Computed values

PBE0-D3(BJ) predicts that the gas-phase reaction AsH2(NHtBu) → AsH2 + NHtBu has a As-N distance to the leaving ligand in the reactant of 1.843 Å, a total Wiberg-Mayer bond order to the leaving ligand of 0.96, a relaxed force constant of the bond that breaks of 290 N/m, a Bader charge on the leaving ligand in the reactant of -0.46 e and an electronic dissociation energy to unrelaxed fragments of 262 kJ/mol. HSE06 on r2SCAN geometries predicts that an O atom (bonded to 3 In; 3.21 Å from the defect) at an O vacancy holding one H (charge +1; as H on metal; the missing O was bonded to 4 In; nearest metals In at 1.9 Å, In at 2.2 Å, In at 2.3 Å, In at 2.5 Å and In at 3.7 Å) in am-In2O3 (remark: such values missed their lab check; a learned potential made the glass) has a quadrupole coupling C_Q of ¹⁷O of 4.66 MHz. RPBE + defect scattering theory gives P on Si's site in CoSi2 [Fm-3m] (remark: not checked against measurements) a residual resistivity in the dilute limit of 0.662 μΩ cm per at.%. r2SCAN-D4//ωB97X-D3(BJ) gives the gas-phase electron-impact dissociative ionization HfF3 + e⁻ → F⁺ + HfF2 + 2e⁻ (remark: not checked against measurements; the spin-orbit correction may lower a closed shell slightly too much) a thermochemical threshold energy at 0 K of 24.48 eV. r2SCAN+rVV10 gives an isolated slab with 6 metal-atom layers built from bulk non-polar Pbcn Hf0.5Zr0.5O2 in the (010) orientation (indices defined for lattice constants 4.9, 5.7, 5.2 Å, hafnium and zirconium occupying alternate planes, double-sided adsorption with 2 H2O per side in a 26 Å² cell) (remark: not checked against measurements; it may have no barrier to the lower form; sensitive to the arrangement of H; only metastable) an effective coordination number in cation layer 1 (counted from the face with the higher vacuum level) of 5.7, an effective coordination number in cation layer 2 (counted from the face with the higher vacuum level) of 5.8, an effective coordination number in cation layer 3 (counted from the face with the higher vacuum level) of 5.8, an effective coordination number in cation layer 4 (counted from the face with the higher vacuum level) of 5.8, an effective coordination number in cation layer 5 (counted from the face with the higher vacuum level) of 5.8 and an effective coordination number in cation layer 6 (counted from the face with the higher vacuum level) of 5.7. r2SCAN predicts that an O atom (bonded to 1 Ga and 2 Zn; 2.68 Å from the defect) at an O vacancy holding one H (charge -1; as H on metal; the missing O was bonded to 1 In, 1 Ga and 2 Zn; nearest metals Zn at 2.0 Å, Ga at 2.0 Å, In at 2.1 Å, Zn at 2.3 Å and Zn at 3.4 Å) in a-InGaZnO (In:Ga:Zn = 1:1:2) (remark: not checked against measurements; a learned potential made the glass; it may ionize in a larger cell; metals trap two of the electrons, and in HSE06 such forms are almost never as stable as charge +1; without the cell's charged background, about 0.2 eV higher per unit of positive charge; with the core hole its sign may differ) has an initial-state O 1s binding-energy shift (relative to its element's mean in the defect-free film) of -0.17 eV and an initial-state O 1s binding-energy shift (relative to the same atom without the defect) of 0.06 eV. ωB97M-V//ωB97X-D3(BJ) predicts that the gas-phase dissociation GaMe(OiPr)⁺ → GaMe + OiPr⁺ (rearranged) (remark: not checked against measurements) has a dissociation energy at 0 K of 1.51 eV. r2SCAN+rVV10 gives the reaction BuSH → SBu* + H* (by S-H scission; BuSH = butanethiol) on bare (100) face of TiC (slab cell with a surface area of 1.21 nm²) a Bader charge of the reacting S atom at the transition state of -0.38 e and a Bader charge of the reacting H atom at the transition state of 0.19 e. r2SCAN gives La-substituted GaN in the layered hexagonal phase, kept flat, with La at 8.33% cation-site occupancy (+2% biaxial strain relative to the wurtzite phase's (0001) plane, one Ga44La4N48 SQS cell) (remark: not checked against measurements) a lattice constant a of 3.321 Å and a lattice constant c of 5.083 Å. r2SCAN+rVV10 predicts that Ga-doped wurtzite AlN with Ga on 50% of cation sites (fully relaxed, one Al24Ga24N48 SQS, uniform switching through the layered hexagonal (P6_3/mmc) structure) (remark: this method missed its lab check; real films switch at far lower fields) has an intrinsic coercive field from the path's steepest slope (forward) of 42.0 MV/cm and an intrinsic coercive field from the path's steepest slope (backward) of 42.0 MV/cm. r2SCAN+rVV10 predicts that coherently strained Al on Ag(100) (remark: this method missed its lab check on wetting) has an energy per atom to add monolayer 1 from the unstrained bulk metal (negative if it wets) of 0.13 eV, an energy per atom to add monolayer 2 from the unstrained bulk metal of -0.17 eV, an energy per atom to add monolayer 3 from the unstrained bulk metal of 0.06 eV, a change in surface energy from the first monolayer, against the bulk metal of 0.24 J/m², a binding energy per atom of the first monolayer against free atoms (positive if bound) of 3.61 eV and an energy per atom to bury the first monolayer under the substrate's top layer of -0.28 eV. PBEsol gives substitutional Zn on the W site at the 1/2⟨111⟩ screw dislocation in tungsten (W) [Im-3m, #229] (b = 1/2⟨111⟩, line direction ⟨111⟩, defect spacing of 8.2 Å along the line) (remark: the same calculation in r2SCAN missed its lab check) a binding energy to the dislocation (positive if they attract) of 0.73 eV. LAK on r2SCAN geometries predicts that the O atom (of those within 4 Å) whose 1s level changes most at an O vacancy (charge 0) in a-InGaZnO (In:Ga:Zn = 1:2:1) (remark: such values missed their lab check; a learned potential made the glass; some sites include a lasting rearrangement of the glass) has a size of the quadrupole coupling C_Q of ¹⁷O (mean over 16 sites) of 4.53 MHz, a size of the quadrupole coupling C_Q of ¹⁷O (lowest of 16 sites) of 2.32 MHz, a size of the quadrupole coupling C_Q of ¹⁷O (highest of 16 sites) of 5.83 MHz, a scatter (1σ) of the size of the quadrupole coupling C_Q of ¹⁷O (over 16 sites) of 1.16 MHz, a size of the quadrupole coupling C_Q of ¹⁷O (mean over the 4 sites where it's bonded to 2 Ga and 1 Zn) of 5.28 MHz and a size of the quadrupole coupling C_Q of ¹⁷O (mean over the 4 sites where it's bonded to 1 In, 1 Ga and 1 Zn) of 4.36 MHz. r2SCAN+rVV10 predicts that Nb/N co-substituted polar orthorhombic Hf0.5Zr0.5O2, Nb at 12.5% of the cation sublattice and N at 6.25% of the anion sublattice (no applied stress, one SQS realization with cell contents Hf14Zr14Nb4O60N4) (remark: not checked against measurements) has a lattice constant a of 5.242 Å, a lattice constant b of 5.018 Å and a lattice constant c of 5.056 Å. optB88-vdW//rev-vdW-DF2 gives the decomposition of the PH adsorbate to H and P adatoms on rhodium (211) (remark: the same calculation in rev-vdW-DF2 missed its lab check) an activation barrier from the adsorbed reactant of 0.19 eV. r2SCAN gives Si [Fd-3m] (under a constant hydrostatic tension of 2 GPa, in tension along [111], other stresses relaxed, stress and strain counted from the hydrostatic state) a strain enthalpy (at 15% tensile strain) of 211.5 meV/atom, a strain enthalpy (at 17.5% tensile strain) of 271.0 meV/atom and a strain enthalpy (at 20% tensile strain) of 330.4 meV/atom. HSE06-D3(BJ)//r2SCAN+rVV10 with a ωB97M-V cluster correction gives the reaction O-WF5* + H → O-WF4* + HF (ligand's removal by a hydrogen atom; following O-H* + WF6 → O-WF5* + HF; the grafted W is bonded to one O of the surface) on α-cristobalite SiO2(101) slab with 4.9 single Si–OH groups per square nanometer of surface (lateral cell size 1.63 nm²) (remark: not checked against measurements; no other adsorption site was searched) an adsorption energy before reaction (negative if bound) of 0.02 eV. RPBE gives In at the [1-10] Σ11 (332) symmetric tilt grain boundary in bcc Mo (areal solute density 1/0.93 nm⁻²) (remark: the same calculation in r2SCAN missed its lab check) a segregation energy from a substitutional site in bulk Mo (negative if bound) (most stable site) of -0.76 eV. optB88-vdW//rev-vdW-DF2 predicts that surface-bound Mo(CO)4 on silicon-terminated Mo3Si(110) (remark: the same calculation in rev-vdW-DF2 missed its lab check; some starts fell apart, so it may be short-lived) has a formation energy (against Mo(s), CH4(g), H2O(g) and H2(g)) of 5.34 eV. PBEsol gives the 4-formula-unit SrTiO3 perovskite supercell with 3 Ba substituted for Sr (lowest arrangement found, (001) film clamped to the lattice of SrRuO3, space group P4mm, pseudocubic axes a ≤ b) (remark: not checked against measurements; for one orientation of the dopants) a lattice constant a of 3.900 Å, a lattice constant b of 3.900 Å, a lattice constant c of 4.061 Å, a volume per formula unit of 61.76 Å³ and a mean bond angle at the anions that join octahedra of 173.8 degrees. HSE06 on r2SCAN geometries predicts that a Zn atom (neighbours O at 1.90, 1.99 and 2.09 Å; H at 1.65 Å; nearest metal Zn at 2.77 Å; 1.65 Å from the defect) at an O vacancy holding one H (charge +1; as H on metal; the missing O was bonded to 1 In, 1 Ga and 2 Zn; nearest metals Zn at 2.0 Å, Zn at 2.0 Å, In at 2.5 Å, Ga at 2.9 Å and Ga at 3.2 Å) in a-InGaZnO (In:Ga:Zn = 3:1:2) (remark: such values missed their lab check; a learned potential made the glass) has a quadrupole coupling C_Q of ⁶⁷Zn of 20.2 MHz and a field-gradient asymmetry η of 0.52. HSE06 (relaxed in HSE06) + transition-state theory with r2SCAN prefactors gives O-site vacancy in 1:1 Ga:Zn amorphous oxide (cation atomic ratio) (independent structural model 7 with 162 atoms) (remark: a learned potential made the glass; not checked against measurements) an activation energy of the defect's diffusivity (charge +2, 100 to 400 °C) of 1.72 eV and a log10 of the diffusivity's Arrhenius prefactor in cm²/s (charge +2, 100 to 400 °C) of -1.0. r2SCAN gives a Zn atom (bonded to 4 O; 3.66 Å from the defect) at interstitial H (charge -1; as H on metal; nearest metals Zn at 1.7 Å, In at 2.0 Å, Ga at 2.4 Å, Zn at 3.0 Å and Ga at 3.1 Å) in a-InGaZnO4 model prepared by cooling at 3 K/ps (remark: not checked against measurements; a learned potential made the glass; usually not the lowest form at this charge; without the cell's charged background, about 0.2 eV higher per unit of positive charge; with the core hole its sign may differ) an initial-state Zn 1s binding-energy shift (relative to its element's mean in the defect-free film) of 0.21 eV and an initial-state Zn 1s binding-energy shift (relative to the same atom without the defect) of -0.09 eV. r2SCAN+rVV10 gives initially clean anatase TiO2(101) after substitution of 5.2 O atoms per nm², each by 2 Cl (A = 1.16 nm² per surface cell) a shift of the vacuum level from the unmodified surface (against the potential deep in the slab) of 1.47 eV.